H(ads) on Mo(110) precovered with C5H5 at 2.3 groups/nm², in-plane cell area 1.75 nm²
functional: RPBE//rev-vdW-DF2
remark: the same calculation in rev-vdW-DF2 missed its lab check on clean surfaces
E<sub>f</sub> [reference species: H<sub>2</sub>(g)]: -0.54 eV

Si-terminated MoSi2(10-11) slab (hexagonal bulk structure) with SiClCH3 adsorbed
functional: r²SCAN+rVV10//rev-vdW-DF2
remark: the same calculation in rev-vdW-DF2 missed its lab check
formation energy (gas-phase reference states: CH<sub>4</sub>, SiH<sub>4</sub>, HCl, H<sub>2</sub>): -1.64 eV

CH<sub>3</sub>C(CH<sub>2</sub>)(O)C(CH<sub>2</sub>)CH<sub>2</sub>* on Ru(10-11)
functional: RPBE//rev-vdW-DF2
remark: the same calculation in rev-vdW-DF2 missed its lab check
ΔE<sub>f</sub> (vs. CH<sub>4</sub>(g), H<sub>2</sub>O(g), H<sub>2</sub>(g)): 6.60 eV

nitrogen substituting for oxygen in amorphous indium zinc oxide with In:Zn = 2:1, relative to half a molecule each of N<sub>2</sub> and O<sub>2</sub>, electron chemical potential at the CBM, O site with original nearest neighbours Zn at 1.94, 2.03 Å and In at 2.19, 2.20 Å
functional: HSE06
remark: a learned potential made the glass; not checked against measurements, and a related check on crystals missed; one site in one model
energy required to form the defect in charge state +1: 5.20 eV
energy required to form the defect in charge state -1: 4.25 eV

one absorbed water molecule (undissociated or split into a hydroxyl pair) in an amorphous oxide with cation ratio In:Ga:Zn = 3:2:1, at a site beside a void where it rests at charge 0 as two hydroxyls, with O bonded to In at 2.11 Å, In at 2.14 Å, and O bonded to Zn at 1.99 Å, In at 2.06 Å, Fermi level at the conduction band minimum, against water vapour
functional: HSE06 (relaxed in HSE06)
remark: a learned potential made the glass; not checked against measurements, and a related check on crystals missed; without dispersion; one site in one model
energy required to form the defect in charge state 0: -0.86 eV

CHCHCCHO* on Ir(111)
functional: RPBE//rev-vdW-DF2
remark: the same calculation in rev-vdW-DF2 missed its lab check
ΔE<sub>f</sub> (vs. CH<sub>4</sub>(g), H<sub>2</sub>O(g), H<sub>2</sub>(g)): 5.79 eV

SiH<sub>3</sub> on Si-terminated TaSi<sub>2</sub>(10-12)
functional: r²SCAN+rVV10//rev-vdW-DF2
remark: the same calculation in rev-vdW-DF2 missed its lab check
E<sub>f</sub> (vs. SiH<sub>4</sub>(g), H<sub>2</sub>(g)): -0.98 eV

CCC on Al/Ir-terminated IrAl(110)
functional: RPBE//rev-vdW-DF2
remark: the same calculation in rev-vdW-DF2 missed its lab check
E<sub>f</sub> (vs. CH<sub>4</sub>(g), H<sub>2</sub>(g)): 6.89 eV

interstitial F in amorphous In-Ga-Zn oxide (In:Ga:Zn = 2:1:2), at a site where it rests at charge -1 as a fluoride ion, with F bonded to In at 2.13 Å, In at 2.32 Å, Fermi level at the conduction band minimum, against ½F2
functional: HISS
remark: a learned potential made the glass; not checked against measurements; one site in one model
energy required to form the defect in charge state -1: -3.68 eV

CH<sub>2</sub>OH on Cl/Rh(111) at an Cl precoverage of 7.0 atoms/nm², in-plane cell area 1.01 nm²
functional: optB88-vdW//rev-vdW-DF2
remark: the same calculation in rev-vdW-DF2 missed its lab check on clean surfaces
ΔE<sub>f</sub> (vs. CH<sub>4</sub>(g), H<sub>2</sub>O(g), H<sub>2</sub>(g)): 1.33 eV
weakening of adsorption relative to the clean surface (positive if weaker): 0.46 eV

interstitial O in non-crystalline InGaZnO<sub>4</sub>, peroxide configuration when the defect charge is 0, one O coordinated by Zn (1.94 Å) and In (2.19 Å), the other by three In (2.16, 2.20, 2.30 Å), Fermi energy at the conduction band edge, referenced to ½O<sub>2</sub>
functional: r2SCAN
remark: a learned potential made the glass; not checked against measurements, and a related check on crystals missed; a single hole may be bound too weakly; one site in one model
energy required to form the defect in charge state -1: 0.10 eV

fluorine substituting for oxygen in amorphous indium gallium oxide with In:Ga = 3:1, O site originally coordinated by two Ga (1.84, 1.88 Å) and one In (2.18 Å), Fermi level at the CBM, referenced to ½F<sub>2</sub> and ½O<sub>2</sub>
functional: HISS
remark: a learned potential made the glass; not checked against measurements; one site in one model
energy required to form the defect in charge state +1: -0.08 eV

adsorbed CH<sub>3</sub>CC on NiAl(110) (mixed Al/Ni termination, Al precoverage 12.8 nm⁻²), in-plane cell area 0.94 nm²
functional: rev-vdW-DF2
remark: this method missed its lab check on clean surfaces
E<sub>f</sub> (vs. CH<sub>4</sub>(g), H<sub>2</sub>(g)): 3.83 eV
weakening of adsorption relative to the clean surface (positive if weaker): 0.30 eV

N(CH<sub>3</sub>)<sub>2</sub> on Al/Rh-terminated RhAl(110)
functional: optB88-vdW//rev-vdW-DF2
remark: the same calculation in rev-vdW-DF2 missed its lab check
ΔE<sub>f</sub> (vs. CH<sub>4</sub>(g), NH<sub>3</sub>(g), H<sub>2</sub>(g)): 1.28 eV

BCl<sub>2</sub>* on Ni(111)
functional: r²SCAN+rVV10//rev-vdW-DF2
remark: the same calculation in rev-vdW-DF2 missed its lab check
ΔE<sub>f</sub> (vs. HCl(g), BH<sub>3</sub>(g), H<sub>2</sub>(g)): -3.05 eV

nitrogen substituting for oxygen in amorphous indium gallium oxide with In:Ga = 1:1, O site originally coordinated by two Ga (1.84, 1.86 Å) and one In (2.08 Å), Fermi level at the CBM, referenced to ½N<sub>2</sub> and ½O<sub>2</sub>
functional: r2SCAN
remark: a learned potential made the glass; not checked against measurements, and a related check on crystals missed; a single hole may be bound too weakly; one site in one model
energy required to form the defect in charge state 0: 4.54 eV

H_O (one H on an O site) in amorphous In-Ga-Zn oxide with In:Ga:Zn = 3:1:2, averaged across sites, E<sub>F</sub> at the CBM, relative to half the O<sub>2</sub> and half the H<sub>2</sub> energies
functional: r2SCAN
remark: a learned potential made the glass; not checked against measurements
energy required to form the defect in charge state +1: 2.75 eV

B2(ads) on PtSi(011) (b < a < c setting) with outermost Si layer
functional: optB88-vdW//rev-vdW-DF2
remark: the same calculation in rev-vdW-DF2 missed its lab check
E<sub>f</sub> (vs. BH<sub>3</sub>(g), H<sub>2</sub>(g)): 0.29 eV

single O<sub>2</sub> molecule in an interstitial position in amorphous 1:5 In-Ga oxide, relative to O<sub>2</sub> gas with E<sub>F</sub> at the conduction band minimum, for a void-adjacent site whose q = 0 configuration is triplet O<sub>2</sub> with neither O metal-bound
functional: HSE06
remark: a learned potential made the glass; not checked against measurements, and a related check on crystals missed; without dispersion; one site in one model
energy required to form the defect in charge state 0: 1.16 eV
energy required to form the defect in charge state -1: 0.29 eV
energy required to form the defect in charge state -2: -0.29 eV

Co(CH3NC(CH3)NCH2)(Me-amd) adsorbed on Co(0001), Me-amd: N,N'-dimethylacetamidinate
functional: optB88-vdW//rev-vdW-DF2
remark: the same calculation in rev-vdW-DF2 missed its lab check
formation energy (reference phases: Co(s), CH<sub>4</sub>(g), NH<sub>3</sub>(g), H<sub>2</sub>(g)): 7.51 eV

cubic RuTi in Pm-3m, neutral V<sub>Ti</sub>
functional: RPBE on r²SCAN geometries
remark: not checked against measurements
formation energy relative to bulk Ti: 3.38 eV

nitrogen substituting for oxygen in amorphous indium zinc oxide with In:Zn = 1:1, replacing O that had bonds to Zn (1.95 and 2.08 Å) and In (2.07 and 2.14 Å), n-type limit (E<sub>F</sub> at CBM), ½N<sub>2</sub> and ½O<sub>2</sub> reservoirs
functional: HSE06
remark: a learned potential made the glass; not checked against measurements, and a related check on crystals missed; one site in one model
energy required to form the defect in charge state +1: 5.89 eV
energy required to form the defect in charge state -1: 4.01 eV

Al-terminated RuAl(100) surface with adsorbed Al(N(CH<sub>3</sub>)<sub>2</sub>)F
functional: optB88-vdW//rev-vdW-DF2
remark: the same calculation in rev-vdW-DF2 missed its lab check
ΔE<sub>form</sub>, energy zero set by solid Al and CH<sub>4</sub>, NH<sub>3</sub>, HF and H<sub>2</sub> gases: -1.52 eV

Co(CO) on Si-terminated CoSi<sub>2</sub>(111) with 8.1 O atoms per nm² preadsorbed, in-plane cell area 1.12 nm²
functional: RPBE//rev-vdW-DF2
remark: the same calculation in rev-vdW-DF2 missed its lab check on clean surfaces; the surface itself rearranges; the layer rearranges into a lower form than its reference; an adsorbed state may be short-lived; the layer has a lower arrangement that the search missed; the search may have missed a lower arrangement of the layer; may include a further rebuilding of the surface
formation energy (reference phases: Co(s), CH<sub>4</sub>(g), H<sub>2</sub>O(g), H<sub>2</sub>(g)): 1.36 eV
weakening of adsorption relative to the clean surface (positive if weaker): 0.71 eV